Simulation summary

r2SCAN run on ThFe2Al10 in Cmcm, (110) surface, ending in half a plane of Al over 3 Al finished: work function Φ = 4.37 eV
r2SCAN run on orthorhombic Mn3Al2B2(010) in No. 65, top layer a half-occupied layer of Al, then Mn finished: mean surface excess energy per unit area = 1.80 J/m^2, average tensile surface stress (τ_11 + τ_22)/2 = 2.6 N/m
r2SCAN run on tetragonal BaAu2Sn2(112) in No. 129, top layer AuSn, then Ba2Au2Sn2 finished: surface energy σ = 0.63 J/m^2
HSE06 run on diamond cubic silicon, (Bi_{Si}–In_{Si}) defect complex finished: E_bind (positive means attraction) for E_F at the VBM = 0.48 eV, E_bind (positive means attraction) for E_F at midgap = 0.61 eV, E_bind (positive means attraction) for E_F at the CBM = 0.57 eV, E_bind (positive means attraction) for neutral defects = 1.58 eV